DFT results

Compound & Symmetry & System & Functional & Remark & Result \\
\hline
NaIn7Si4F24 & P-43m & - & a learned potential, harmonic, on a structure that the potential relaxed and DFT didn't & - & lowest Γ-point optical phonon frequency from a machine-learned potential (negative if imaginary) -71 cm^-1; highest zone-centre mode wavenumber from an ML force field neglecting LO/TO splitting 771 cm^-1; minimum phonon frequency over cell-doubling q-points with a machine-learned interatomic potential (negative values denote imaginary frequencies) -70 cm^-1; largest imaginary phonon frequency from a machine-learning potential (given as negative, 0 if none) -71 cm^-1; phonon ω$_{max}$ (MLIP) 792 cm^-1 \\
(10$\bar{1}$0) alpha-Ti$_3$AlC$_2$ surface & - & - & r²SCAN & - & surface energy per unit area 2.15 J m⁻² \\
Na$_2$MnCr$_2$O$_6$ & C2/m, monoclinic & - & r²SCAN+U & - & bulk modulus K 109 GPa \\
Sr2ScRuO6 & C2/m & (100) surface & band alignment (HSE06, as a correction to r²SCAN+rVV10) & from the mean of two faces 1.8 eV apart; about 0.6 eV less on a face of like energy & lower of the HSE06 electron and hole injection barriers from InP -0.18 eV \\
PtSi$_{64}$ & R$\bar{3}$m, rhombohedral & - & r²SCAN & - & bulk modulus K 97 GPa \\
MgNb2B6 & P6/mmm & - & r²SCAN & - & density 5.53 g/cm3; energy above the lowest-energy combination of other phases -35 meV atom⁻¹; cohesive energy E$_c$ 6.38 eV per atom; electronic DOS g(E$_F$) 0.16 per eV per atom \\
U$_5$O$_4$S$_5$ & I4/mmm, tetragonal & - & r²SCAN & - & density 9.02 g/cm3; energy above the lowest-energy combination of other phases -19 meV atom⁻¹; cohesive energy E$_c$ 6.52 eV per atom; electronic DOS g(E$_F$) 0.66 per eV per atom \\
Ce2Ga3Sn3 & Pmmm & - & r²SCAN & - & V/N 23.5 A^3/atom \\